Simulation summary

Within r2SCAN, Sr2PdCmO6 [P2_1/c] is found to have a (ρλ)_max (worst transport axis) of 43.8 ×10⁻¹⁶ Ω m² and a current spin polarisation P of 100 %.